Computed values

Crystal; System; Functional; Remark; Result
H₂O* → OH* + H* on Ir(111) precovered with 1.9 hfac nm⁻²; 1.61 nm² cell, hfac: hexafluoroacetylacetonate; r2SCAN+rVV10//rev-vdW-DF2; "the same calculation in rev-vdW-DF2 missed its lab check on clean surfaces' barriers; the layer rearranges into a higher form than its reference, and a lower one may exist"; "forward barrier Ea,fwd, referenced to the adsorbed reactant 1.16 eV; reverse activation energy relative to the separately adsorbed products 0.59 eV"
reaction Pt(CH3)2(Cp)* → Pt(CH3)2* + (Cp)* on Pt(111); -; optB88-vdW//rev-vdW-DF2; "the same calculation in rev-vdW-DF2 missed its lab check; an adsorbate's ring lies on the surface, and has nearly left its metal"; forward barrier Ea,fwd, referenced to the adsorbed reactant 0.33 eV
Ni(CH₂CHCH₂)₂(ads) → Ni(CH₂CHCH₂)(CH₂CHCH)(ads) + H(ads) on Ni-terminated δ-Ni₂Si(100) (axes b < a < c), Si-precovered at 13.4 nm⁻²; 1.05 nm² cell; r2SCAN+rVV10//rev-vdW-DF2; "the same calculation in rev-vdW-DF2 missed its lab check on clean surfaces' barriers; the surface itself rearranges"; "forward barrier Ea,fwd, referenced to the adsorbed reactant 1.41 eV; Ea,app (from the gas-phase reactant) -2.11 eV"
dissociation of adsorbed CHCHCH into adsorbed CHCHC and H on Rh(100); -; rev-vdW-DF2; this method missed its lab check; forward barrier Ea,fwd, referenced to the adsorbed reactant 0.86 eV
Ti(CH₃)Cl₃* splitting into TiCl₃* and CH₃* on the (111) facet of C54-TiSi₂, Si-terminated, with 10.3 Cl per nm² preadsorbed; 1.36 nm² cell; r2SCAN+rVV10//rev-vdW-DF2; "the same calculation in rev-vdW-DF2 missed its lab check on clean surfaces' barriers; the surface itself rearranges; the layer rearranges into a lower form than its reference; it may split as it lands; the layer has a lower arrangement that the search missed; counts from the reactant's rearranged layer; may include a further rebuilding of the surface"; forward barrier Ea,fwd, referenced to the adsorbed reactant 1.18 eV
surface reaction Ni(CH₂CHCH₂)₂* → Ni(CH₂CHCH₂)(CH₂CHCH)* + H* on NiAl (110), Al/Ni-terminated, carrying 10.7 H per nm² beforehand; 0.94 nm² cell; r2SCAN+rVV10//rev-vdW-DF2; "the same calculation in rev-vdW-DF2 missed its lab check on clean surfaces' barriers; the layer rearranges into a higher form than its reference, and a lower one may exist"; "forward barrier Ea,fwd, referenced to the adsorbed reactant 1.36 eV; Ea,app (from the gas-phase reactant) 0.58 eV; ETS(covered) − ETS(clean), both relative to the gas phase 1.10 eV"
the reaction Ru(acac)2(CO)2* → Ru(CH3C(O)CC(CH3)O)(acac)(CO)2* + H* on Al-terminated RuAl(100) precovered with 1.9 acac per nm²; 1.61 nm² cell, acac: acetylacetonate; r2SCAN+rVV10//rev-vdW-DF2; "the same calculation in rev-vdW-DF2 missed its lab check on clean surfaces' barriers; an adsorbed state may be short-lived"; forward barrier Ea,fwd, referenced to the adsorbed reactant 0.54 eV
SiH₃CH₃* → SiH₂CH₃* + H* on Si-terminated CoSi₂(111) with 16.1 Si/nm² preadsorbed; 1.12 nm² cell; rev-vdW-DF2; this method missed its lab check on clean surfaces' barriers; "forward barrier Ea,fwd, referenced to the adsorbed reactant 0.60 eV; reverse activation energy relative to the separately adsorbed products 1.53 eV; Ea,app (from the gas-phase reactant) 0.35 eV"
dissociation of adsorbed SiH₂I₂ into adsorbed SiH₂I and I on Br-covered, Si-terminated tetragonal WSi₂(112) (6.4 Br nm⁻²); 1.24 nm² cell; RPBE//rev-vdW-DF2; "the surface itself rearranges; the layer has a lower arrangement that the search missed; the layer rearranges into a higher form than its reference, and a lower one may exist; the reactant is unbound in this method, so this means little"; forward barrier Ea,fwd, referenced to the adsorbed reactant 2.93 eV
CH₃OH* → CH₂OH* + H* on Hf/N-terminated HfN(100); -; optB88-vdW//rev-vdW-DF2; the same calculation in rev-vdW-DF2 missed its lab check; "forward barrier Ea,fwd, referenced to the adsorbed reactant 1.49 eV; Ea,app (from the gas-phase reactant) 0.52 eV"
reaction MoH2Cp2* → MoH2(Cp)* + (Cp)* on Mo(110) precovered with 1.1 (Cp) per nm²; 1.75 nm² cell; RPBE//rev-vdW-DF2; "an adsorbate's ring lies on the surface, and has nearly left its metal; it may split as it lands"; forward barrier Ea,fwd, referenced to the adsorbed reactant 0.10 eV
CHCC–H bond-breaking step CH₂CC* → CHCC* + H* on Al-terminated D023-ZrAl₃(110); -; r2SCAN+rVV10//rev-vdW-DF2; the same calculation in rev-vdW-DF2 missed its lab check; forward barrier Ea,fwd, referenced to the adsorbed reactant 1.30 eV